Crystal  Symmetry  Functional  Remark  ΔH_f [eV/atom]
Mn₆SiGeC₂  I4̄2m, no. 121  DFT-PBEsol  doubtful  -0.27